First-principles data

| compound | space group | method | volume [Å³ per atom] |
|---|---|---|---|
| Ga2Pd8Te | #74 | DFT (r2SCAN) | 16 |
| NaSn2Se3 | C2/m | r2SCAN+rVV10 | 25 |
| Ag16SnSi7S24 | P1 | r2SCANh | 22 |
| Cu7Zn4Si | P-1 | DFT (r2SCAN) | 12 |